Computed values

HfO2 (Pca21), La on Hf's site next to Ta on Hf's site, charge -3, spin 1/2, about C1 symmetry, nucleus: Ta with 6 O at 2.00 to 2.39 Å and 1 Hf at 2.93 Å, part of the defect and with the most spin; HSE06 hybrid DFT (remark: the electron may be partly the host's own); net spin on the atom (in its Voronoi cell): 0.568 electrons; net s spin on the atom (in its PAW sphere): 0.093 electrons; net p spin on the atom (in its PAW sphere): 0.001 electrons; net d spin on the atom (in its PAW sphere): 0.517 electrons; net f spin on the atom (in its PAW sphere): 0.001 electrons
diamond-cubic germanium (Fd-3m), complex formed by a substitutional B dopant and a substitutional S dopant, at the measured lattice, charge 0, spin 1/2, about Cs symmetry, nucleus: Ge with 4 Ge at 2.45 Å, 6.12 Å from the atom with the most spin, mean of 2 alike; DD-PBE0 on HSE06 geometries; net spin on the atom (in its Voronoi cell): 0.021 electrons
silicon-I, complex formed by a substitutional Ga dopant and a substitutional Se dopant, charge 0, spin 1/2, about C3v symmetry, nucleus: Si with 4 Si at 2.35 to 2.36 Å, 3.86 Å from the atom with the most spin, mean of 3 alike; PBEsol on HSE06 geometries (remark: probably depends on the cell's size); net spin on the atom (in its Voronoi cell): 0.009 electrons
zinc-blende GaP (F-43m), Ga on P's site, charge 0, spin 1, about C3v symmetry, nucleus: P with 4 Ga at 2.33 to 2.36 Å, 4.0 Å from the atom with the most spin, mean of 3 alike; PBEsol on HSE06 geometries (remark: the ground state is unsure); net spin on the atom (in its Voronoi cell): 0.024 electrons
bixbyite yttrium(III) oxide, complex formed by an Al dopant on an Y site and a Zr dopant on an Y site, charge 0, spin 1/2, on the Y site with 6 O at a mean 2.28 Å and the Y site with 6 O at a mean 2.28 Å, about C1 symmetry, nucleus: Y with 6 O at 2.24 to 2.42 Å, with the most spin; DD-PBE0 on HSE06 geometries; net spin on the atom (in its Voronoi cell): 0.200 electrons
wurtzite aluminum nitride, Co dopant on an Al site, charge 0, spin 2, about Cs symmetry, nucleus: Co with 4 N at 1.93 to 1.96 Å, part of the defect and with the most spin; r2SCAN on HSE06 geometries; net spin on the atom (in its Voronoi cell): 2.895 electrons
α-Al2O3 (R-3c), Si on Al's site next to Zr on Al's site, charge -1, spin 1/2, about C1 symmetry, nucleus: Si with 3 O at 1.74 to 1.76 Å, part of the defect, 2.5 Å from the atom with the most spin; PBEsol on HSE06 geometries (remark: this charge is never the stable one); net spin on the atom (in its Voronoi cell): 0.020 electrons
disilicon dinitride oxide (Cmc21), complex formed by an Al dopant on a Si site and a F dopant on an O site, charge -1, spin 1/2, about C1 symmetry, nucleus: Si with 1 O at 1.63 Å and 3 N at 1.71 to 1.73 Å, 3.1 Å from the atom with the most spin; PBEsol on HSE06 geometries (remark: this charge is never the stable one); net spin on the atom (in its Voronoi cell): 0.016 electrons
rutile SnO2 (P42/mnm), Al on Sn's site next to Al on Sn's site, charge -1, spin 1/2, about Cs symmetry, nucleus: Sn with 6 O at 2.04 to 2.21 Å, 2.21 Å from the atom with the most spin; r2SCAN on HSE06 geometries; net spin on the atom (in its Voronoi cell): -0.007 electrons
4H-silicon carbide, complex formed by a Mg dopant on a Si site and a Ti dopant on a Si site, 4H polytype, charge 0, spin 1, on the quasi-cubic site of Si and the quasi-cubic site of Si, about C1 symmetry, nucleus: Si with 4 C at 1.84 to 1.88 Å, 3.78 Å from the atom with the most spin; DD-PBE0 on HSE06 geometries (remark: the ground state is unsure); net spin on the atom (in its Voronoi cell): 0.001 electrons
rutile GeO2 (P42/mnm), Cd on Ge's site, charge 0, spin 1, about D2h symmetry, nucleus: Cd with 6 O at 2.04 to 2.06 Å, part of the defect and with the most spin; r2SCAN on HSE06 geometries; net spin on the atom (in its Voronoi cell): 0.320 electrons
zircon-type hafnium orthosilicate, vanadium dopant on a Hf site, charge -1, spin 1, about Cs symmetry, nucleus: Hf with 8 O at 2.10 to 2.29 Å, 3.52 Å from the atom with the most spin; PBEsol on HSE06 geometries; net spin on the atom (in its Voronoi cell): 0.004 electrons
HZO (Pc), complex formed by a La dopant on a Zr site and a Ta dopant on a Hf site, polar orthorhombic phase, Hf and Zr in alternate (001) planes, charge -1, spin 1/2, about C1 symmetry, nucleus: Ta with 7 O at 1.93 to 2.30 Å, part of the defect and with the most spin; r2SCAN on HSE06 geometries; net spin on the atom (in its Voronoi cell): 0.639 electrons
beta-silicon nitride, Tc dopant on a Si site, charge +2, spin 1/2, about Cs symmetry, nucleus: Si with 4 N at 1.71 to 1.78 Å, 3.02 Å from the atom with the most spin, mean of 2 alike; HSE06 hybrid DFT; net spin on the atom (in its Voronoi cell): 0.008 electrons; net s spin on the atom (in its PAW sphere): 0.002 electrons; net p spin on the atom (in its PAW sphere): 0.005 electrons; net d spin on the atom (in its PAW sphere): 0.001 electrons
m-zirconium oxide, complex formed by a La dopant on a Zr site and an Y dopant on a Zr site, charge -1, spin 1/2, about C1 symmetry, nucleus: La with 7 O at 2.26 to 2.45 Å, part of the defect, 2.31 Å from the atom with the most spin; r2SCAN on HSE06 geometries (remark: this charge is never the stable one); net spin on the atom (in its Voronoi cell): 0.033 electrons
zinc-blende indium(III) phosphide (F-43m), complex formed by an O dopant on a P site and an In-site vacancy, charge -1, spin 1/2, about Cs symmetry, nucleus: P with 4 In at 2.56 to 2.58 Å, 4.06 Å from the atom with the most spin, mean of 2 alike; PBEsol on HSE06 geometries; net spin on the atom (in its Voronoi cell): 0.047 electrons
ZrSiO4 (I41/amd), La on Zr's site next to La on Zr's site, charge -1, spin 1/2, about Cs symmetry, nucleus: La with 8 O at 2.29 to 2.53 Å, part of the defect, 2.41 Å from the atom with the most spin; DD-PBE0 on HSE06 geometries; net spin on the atom (in its Voronoi cell): 0.012 electrons
hexagonal lanthanum(III) oxide, Si dopant on a La site, charge 0, spin 1/2, about Cs symmetry, nucleus: La with 7 O at 2.35 to 2.74 Å, 8.64 Å from the atom with the most spin; PBEsol on HSE06 geometries (remark: this charge is never the stable one; probably depends on the cell's size); net spin on the atom (in its Voronoi cell): 0.005 electrons
periclase (magnesia), Sn dopant on a Mg site, charge +1, spin 1/2, about Oh symmetry, nucleus: Sn with 6 O at 2.18 Å, part of the defect and with the most spin; r2SCAN on HSE06 geometries (remark: this charge is never the stable one); net spin on the atom (in its Voronoi cell): 0.326 electrons
ZB gallium(III) arsenide, complex formed by a Ga antisite on the As site and a N dopant on an As site, charge -1, spin 1/2, about C1 symmetry, nucleus: Ga with 1 Ga at 2.45 Å and 3 As at 2.47 to 2.50 Å, 2.45 Å from the atom with the most spin; DD-PBE0 on HSE06 geometries; net spin on the atom (in its Voronoi cell): 0.063 electrons